CaZn3F8 in Cm, neutral V_F defect (site 4 of 8), 36-atom cell by DFT-r2SCAN -> avg. 1NN radial relaxation around the defect (+ outward, − inward) 0.028 angstrom, max. displacement of host atoms 0.303 angstrom
cubic SrTiO3 in Pm-3m, neutral Ti-on-Sr antisite, 40-atom cell by DFT-r2SCAN (remark: doubtful: the cell's symmetry or starting geometry may have kept it from a lower structure) -> avg. 1NN radial relaxation around the defect (+ outward, − inward) -0.035 angstrom, max. displacement of host atoms 0.035 angstrom
Y3GeTe2 in Immm, neutral V_Y defect (site 2 of 2), 30-atom cell by DFT-r2SCAN -> avg. 1NN radial relaxation around the defect (+ outward, − inward) -0.011 angstrom, max. displacement of host atoms 0.087 angstrom
Li3VOF5 in P1, neutral v_F defect (site 3 of 5), 30-atom cell by DFT-PBEsol -> avg. 1NN radial relaxation around the defect (+ outward, − inward) 0.206 angstrom, max. displacement of host atoms 1.716 angstrom